Computed values

| crystal | case | method | density of states within about 0.4 eV of the Fermi level [states/eV per atom] |
|---|---|---|---|
| tetragonal PdBi2 | neutral missing Bi atom, 27-atom supercell at -1.2% (001) epitaxial strain | PBE+D3(BJ) | 0.369 |